Calculations on Cu2PtNi in C2/m with r2SCAN yield a volume per atom of 12.5 Å³/atom.

Calculations on Mo4Pt in R-3m with r²SCAN+SOC yield an average DOS within approximately ±0.2 eV of the Fermi level of 0.754 states/eV per atom.

With SOGGA, we obtain for SnCd5S4Se2 in P-3m1 a volume per atom of 20.9 Å³/atom.

Calculations on Al3GaN3P in P3m1 with r²SCAN+rVV10 yield a lowest zone-center optical phonon frequency (negative if imaginary) of 51.91 1/cm.

With SCAN+rVV10, we obtain for GaAu2Mn in Fm-3m (+2.4% uniaxial strain along [110]) a total magnetic moment per atom of 1.04 μB per atom.

With LDA, we obtain for AlIn5As3P3 in P3m1 a volume per atom of 25.3 Å³/atom.

With vdW-DF-cx, we obtain for spinel CdIn2O4 in Fd-3m (+1% biaxial strain in the (110) plane) a calculated minimum direct energy gap of 0.885 eV.

With PBEsol, we obtain for Ni4CdSc in F-43m a ΔHf of -0.39 eV atom⁻¹.

With DD-r²SCANH+SOC, we obtain for ordered K0.2Na0.8Br in R-3m a calculated energy gap of 7.07 eV.

Calculations on Cd2Pb4Se3Te3 in Cm with PBEsol yield a bulk modulus B of 52 GPa.

With HSE06, we obtain for Hg2MgTe3 in P3m1 a ΔHf of -0.52 eV atom⁻¹.

With PBEsol, we obtain for ZnO in R3m (+3% uniaxial strain along [0001]) a strain-induced change in total energy of 4.672 meV atom⁻¹ and a uniaxial stress (+ tensile, − compressive) of 4.918 GPa.